Calculated properties

One impact of a neutral 50 eV Ar atom on restructured a-Si3N4 with NH2 and NH (θ = 75°, impact parameters 0.93 Å to H at 0.8 Å below the top and 1.55 Å to N at 1.4 Å below the top, T = 0 K) was studied in r2SCAN molecular dynamics (remark: one trajectory, not a mean; a learned potential made the glass), where its max. recoil KE of any H slab atom equals 1.52 eV.